Calculated properties

Fe2PtPd in P4/mmm, tetragonal by MACE-MPA-0 (machine-learned potential) → lowest optical phonon at the zone centre (negative if imaginary) 87.56 cm⁻¹
SrZn2N2 in P-3m1, trigonal by PET-OMAD-S (machine-learned potential) → lowest optical phonon at the zone centre (negative if imaginary) 130.9 cm⁻¹
tiemannite (HgSe), -1.2% (001) biaxial strain by LDA → lowest optical phonon at the zone centre (negative if imaginary) 136.8 cm⁻¹
CaPd2As2 in I4/mmm, tetragonal, +3% (001) biaxial strain by r²SCAN → lowest optical phonon at the zone centre (negative if imaginary) -27.86 cm⁻¹